formula; symmetry; theory; result
Pt3Cu4; R-3, no. 148; r²SCAN; "imaginary part of the interband dielectric function at 0.5 eV 61; imaginary part of the interband dielectric function at 0.75 eV 32; imaginary part of the interband dielectric function at 1 eV 31; imaginary part of the interband dielectric function at 1.25 eV 35; imaginary part of the interband dielectric function at 1.5 eV 32; imaginary part of the interband dielectric function at 2 eV 20"
Ta5W; P4/mmm, no. 123; r²SCAN; "imaginary part of the interband dielectric function at 3 eV 16; imaginary part of the interband dielectric function at 5 eV 15"
Sc6WSb2; P-62m, no. 189; r²SCAN; "imaginary part of the interband dielectric function at 0.5 eV 41; imaginary part of the interband dielectric function at 0.75 eV 33; imaginary part of the interband dielectric function at 1 eV 20; imaginary part of the interband dielectric function at 1.25 eV 25; imaginary part of the interband dielectric function at 1.5 eV 25; imaginary part of the interband dielectric function at 2 eV 19"
Mg5Au6; Immm, no. 71; r²SCAN; "imaginary part of the interband dielectric function at 0.5 eV 115; imaginary part of the interband dielectric function at 0.75 eV 55; imaginary part of the interband dielectric function at 1 eV 39; imaginary part of the interband dielectric function at 1.25 eV 28; imaginary part of the interband dielectric function at 1.5 eV 26; imaginary part of the interband dielectric function at 2 eV 15"
IrPdZn6; Pmm2, no. 25; r²SCAN; "imaginary part of the interband dielectric function at 3 eV 11; imaginary part of the interband dielectric function at 5 eV 8.0"
ThPo2Cl2; C2/m, no. 12; r2SCAN+rVV10; "imaginary part of the interband dielectric function at 0.5 eV 1.2; imaginary part of the interband dielectric function at 0.75 eV 4.0; imaginary part of the interband dielectric function at 1 eV 17; imaginary part of the interband dielectric function at 1.25 eV 5.5; imaginary part of the interband dielectric function at 1.5 eV 3.4; imaginary part of the interband dielectric function at 2 eV 2.6"
SrFeZnGa2; P4/mmm, no. 123; r²SCAN; "imaginary part of the interband dielectric function at 3 eV 18; imaginary part of the interband dielectric function at 5 eV 5.9"
Ag5Zn2Sn; I4/mmm; r²SCAN; "imaginary part of the interband dielectric function at 0.5 eV 84; imaginary part of the interband dielectric function at 0.75 eV 48; imaginary part of the interband dielectric function at 1 eV 38; imaginary part of the interband dielectric function at 1.25 eV 35; imaginary part of the interband dielectric function at 1.5 eV 20; imaginary part of the interband dielectric function at 2 eV 9.2"